Simulation summary

We ran N12 on Heusler LuNi2Sn and found that its calculated energy gap is 0.00 eV.
When tetragonal ScBi2O4Cl [P4/mmm, #123] is calculated with PBEsol, the directionally averaged hole effective mass (harmonic mean) is 0.843 m_0, the isotropic shear modulus μ (Hill approximation) is 43.21 GPa, the Hill Young's modulus EH is 110.4 GPa, the elastic stiffness coefficient c11 is 185.1 GPa and the elastic stiffness coefficient c12 is 110.4 GPa.
We ran r2SCAN on rhombohedral Ta7Co6 [R-3m, #166] (ε_biax = +0.5% in the (0001) plane) and found that its calculated energy gap is 0.00 eV.
We ran HSE06+D3(BJ) on VS2 [R3m] (at 0.5 GPa) (remark: doubtful) and found that its calculated energy gap is 0.57 eV.